Formula & Case & Theory & Remark & Result \\
\hline
gaseous BH2Me & name: methylborane & binary-encounter-Bethe (BEB) theory on G0W0 levels//ωB97X-D3(BJ) & this method missed its lab check & maximum total electron-impact ionization cross section 5.97 Å² \\
gaseous WCl5(NEtMe) & name: pentachloro(ethylmethylamido)tungsten & binary-encounter-Bethe (BEB) theory on G0W0 levels//ωB97X-D3(BJ) & not checked against measurements & maximum total electron-impact ionization cross section 33.7 Å²; peak position of the electron-impact ionization cross section 70 eV \\
gaseous VO(OMe)2 & name: dimethoxooxovanadium & binary-encounter-Bethe (BEB) theory on G0W0 levels//ωB97X-D3(BJ) & not checked against measurements & maximum total electron-impact ionization cross section 14.8 Å²; peak position of the electron-impact ionization cross section 87 eV \\
gaseous HfMeF2 & name: difluoro(methyl)hafnium & binary-encounter-Bethe (BEB) theory on G0W0 levels//ωB97X-D3(BJ) & not checked against measurements & maximum total electron-impact ionization cross section 10.1 Å²; peak position of the electron-impact ionization cross section 84 eV \\
gaseous BCl3(NHMe2) & name: trichloro(dimethylamine)boron & binary-encounter-Bethe (BEB) theory on Hartree-Fock orbitals with an ωB97M-V threshold & this method missed its lab check & maximum total electron-impact ionization cross section 18.6 Å² \\
gaseous La(NH2)(NMe2)2 & name: amidobis(dimethylamido)lanthanum & binary-encounter-Bethe (BEB) theory on Hartree-Fock orbitals with an ωB97M-V threshold & not checked against measurements & maximum total electron-impact ionization cross section 24.3 Å²; peak position of the electron-impact ionization cross section 74 eV \\
gaseous AlFBr & name: bromofluoroaluminium & binary-encounter-Bethe (BEB) theory on G0W0 levels//ωB97X-D3(BJ) & this method missed its lab check & maximum total electron-impact ionization cross section 8.12 Å² \\
gaseous Ti(SiCl3)Cl3 & name: trichloro(trichlorosilyl)titanium & binary-encounter-Bethe (BEB) theory on G0W0 levels//ωB97X-D3(BJ) & not checked against measurements & maximum total electron-impact ionization cross section 26.1 Å²; peak position of the electron-impact ionization cross section 70 eV \\
gaseous C2Cl4 & name: tetrachloroethylene & binary-encounter-Bethe (BEB) theory on G0W0 levels//ωB97X-D3(BJ) & this method missed its lab check & maximum total electron-impact ionization cross section 16.9 Å² \\
gaseous PbOCl & name: chlorooxolead & binary-encounter-Bethe (BEB) theory on G0W0 levels//ωB97X-D3(BJ) & this method missed its lab check; too low, as an outer core shell is left out & maximum total electron-impact ionization cross section 9.22 Å² \\
gaseous AlMe(OtBu) & name: (tert-butoxo)(methyl)aluminium & binary-encounter-Bethe (BEB) theory on G0W0 levels//ωB97X-D3(BJ) & this method missed its lab check & maximum total electron-impact ionization cross section 20.1 Å² \\
gaseous BF3(OMe2) & name: (dimethyl ether)trifluoroboron & binary-encounter-Bethe (BEB) theory on Hartree-Fock orbitals with an ωB97M-V threshold & this method missed its lab check & maximum total electron-impact ionization cross section 10.6 Å² \\
gaseous InBr3(py) & name: tribromo(pyridine)indium & binary-encounter-Bethe (BEB) theory on Hartree-Fock orbitals with an ωB97M-V threshold & this method missed its lab check & maximum total electron-impact ionization cross section 26.9 Å² \\
gaseous MoCp2(OH)2 & name: bis(cyclopentadienyl)dihydroxomolybdenum & binary-encounter-Bethe (BEB) theory on G0W0 levels//ωB97X-D3(BJ) & not checked against measurements & maximum total electron-impact ionization cross section 35.4 Å²; peak position of the electron-impact ionization cross section 74 eV \\
gaseous Ir(thd) & name: (2,2,6,6-tetramethyl-3,5-heptanedionato)iridium & binary-encounter-Bethe (BEB) theory on G0W0 levels//ωB97X-D3(BJ) & not checked against measurements & maximum total electron-impact ionization cross section 43.0 Å²; peak position of the electron-impact ionization cross section 72 eV \\
gaseous SnF3Cl & name: chlorotrifluorotin & binary-encounter-Bethe (BEB) theory on G0W0 levels//ωB97X-D3(BJ) & this method missed its lab check & maximum total electron-impact ionization cross section 9.24 Å² \\
gaseous PH2Ph & name: phenylphosphine & binary-encounter-Bethe (BEB) theory on G0W0 levels//ωB97X-D3(BJ) & this method missed its lab check & maximum total electron-impact ionization cross section 18.5 Å² \\
gaseous AlCl3(NMe3) & name: trichloro(trimethylamine)aluminium & binary-encounter-Bethe (BEB) theory on Hartree-Fock orbitals with an ωB97M-V threshold & this method missed its lab check & maximum total electron-impact ionization cross section 21.2 Å² \\
gaseous Zr(OMe)3(SMe) & name: (methanethiolato)trimethoxozirconium & binary-encounter-Bethe (BEB) theory on G0W0 levels//ωB97X-D3(BJ) & not checked against measurements & maximum total electron-impact ionization cross section 27.0 Å²; peak position of the electron-impact ionization cross section 75 eV \\
gaseous AlH3(NH3) & name: amminetrihydridoaluminium & binary-encounter-Bethe (BEB) theory on G0W0 levels//ωB97X-D3(BJ) & this method missed its lab check & maximum total electron-impact ionization cross section 7.89 Å² \\
gaseous MgMe & name: methylmagnesium & binary-encounter-Bethe (BEB) theory on G0W0 levels//ωB97X-D3(BJ) & this method missed its lab check & maximum total electron-impact ionization cross section 7.41 Å² \\
gaseous Hf(MeCp)(NMe2)3 & name: tris(dimethylamido)(methylcyclopentadienyl)hafnium & binary-encounter-Bethe (BEB) theory on G0W0 levels//ωB97X-D3(BJ) & not checked against measurements & maximum total electron-impact ionization cross section 47.3 Å²; peak position of the electron-impact ionization cross section 71 eV \\
gaseous Fe(CO)2 & name: dicarbonyliron & binary-encounter-Bethe (BEB) theory on G0W0 levels//ωB97X-D3(BJ) & not checked against measurements & maximum total electron-impact ionization cross section 10.9 Å²; peak position of the electron-impact ionization cross section 96 eV \\
gaseous RuO3F & name: fluorotrioxoruthenium & binary-encounter-Bethe (BEB) theory on G0W0 levels//ωB97X-D3(BJ) & not checked against measurements & maximum total electron-impact ionization cross section 9.87 Å²; peak position of the electron-impact ionization cross section 103 eV \\
gaseous ZnH(vinyl) & name: hydrido(vinyl)zinc & binary-encounter-Bethe (BEB) theory on Hartree-Fock orbitals with an ωB97M-V threshold & this method missed its lab check & maximum total electron-impact ionization cross section 8.06 Å² \\
gaseous GaMeCl2 & name: dichloro(methyl)gallium & binary-encounter-Bethe (BEB) theory on Hartree-Fock orbitals with an ωB97M-V threshold & this method missed its lab check & maximum total electron-impact ionization cross section 11.6 Å² \\
gaseous SiH2Me2 & name: dimethylsilane & binary-encounter-Bethe (BEB) theory on G0W0 levels//ωB97X-D3(BJ) & this method missed its lab check & maximum total electron-impact ionization cross section 10.6 Å² \\
gaseous Ga(SMe)3 & name: tris(methanethiolato)gallium & binary-encounter-Bethe (BEB) theory on Hartree-Fock orbitals with an ωB97M-V threshold & this method missed its lab check & maximum total electron-impact ionization cross section 22.5 Å² \\
gaseous GeHBr & name: bromogermylene & binary-encounter-Bethe (BEB) theory on G0W0 levels//ωB97X-D3(BJ) & this method missed its lab check & maximum total electron-impact ionization cross section 8.94 Å² \\
gaseous Re(NH2) & name: amidorhenium & binary-encounter-Bethe (BEB) theory on G0W0 levels//ωB97X-D3(BJ) & not checked against measurements & maximum total electron-impact ionization cross section 10.4 Å²; peak position of the electron-impact ionization cross section 62 eV \\
gaseous SeCl(NEt2) & name: chloro(diethylamido)selenium & binary-encounter-Bethe (BEB) theory on G0W0 levels//ωB97X-D3(BJ) & this method missed its lab check & maximum total electron-impact ionization cross section 22.0 Å² \\
gaseous TaCl2Br3 & name: tribromodichlorotantalum & binary-encounter-Bethe (BEB) theory on G0W0 levels//ωB97X-D3(BJ) & not checked against measurements & maximum total electron-impact ionization cross section 23.9 Å²; peak position of the electron-impact ionization cross section 64 eV \\